crystal	symmetry	method	result
LiHfNiAl	F-43m	r²SCAN	nearest-neighbour Hf–Ni distance 2.63 Å; nearest-neighbour Li–Al distance 2.63 Å; nearest-neighbour Li–Hf distance 2.63 Å
monoclinic Ag₂KPSSe₃	Cm	r²SCAN+rVV10	effective mass of holes at 15° to the ab-plane normal 0.44 m0; mh* along b 0.45 m0; hole band mass in a direction inclined at 15° to [100] 0.62 m0
cubic AgCl₆Fr₂Sb	Fm-3m	r²SCAN+rVV10 shifted to the HSE06 gap	refractive index extrapolated to infinite wavelength 2.09; ε∞ 4.35; RI at 589 nm 2.23; direct absorption onset at α = 1 μm⁻¹ 3.27 eV; theoretical blueshift of the absorption onset from the bandgap 1.09 eV; direct absorption onset at α = 10 μm⁻¹ 3.27 eV
monoclinic Al₅Au₁₃	C2/m	r²SCAN	DOS at the Fermi level 0.26 per eV per atom
La2Rh4PtGe3	P-4m2	r²SCAN	occupation n_5d per Pt atom 9.0; centre of gravity of the occupied Pt 5d states with respect to the Fermi energy -3.30 eV; occupation n_4s per Ge atom 1.4; centre of gravity of the occupied Ge 4s states with respect to the Fermi energy -9.23 eV; occupation n_4p per Ge atom 2.7; centre of gravity of the occupied Ge 4p states with respect to the Fermi energy -3.58 eV
monoclinic Ga₂Ge₂La₃	C2/m	r²SCAN	free-carrier plasma frequency 2.73 eV; Fermi-surface rms average of vF 3.77 ×10⁵ m/s; resistivity–mean free path product (ρλ) 26.8 ×10⁻¹⁶ Ω m²; lowest plasma frequency ωp 2.47 eV; maximum plasma frequency 2.91 eV; resistivity–mean free path product along the best axis 24.7 ×10⁻¹⁶ Ω m²
tetragonal Cu₂La₂O₅	P4₂/m	HSE	theoretical electronic band gap 3.1 eV
hexagonal Si₂V	-	r²SCAN	real part of the dielectric constant at a wavelength of 633 nm 13; imaginary part of the dielectric function at 633 nm 23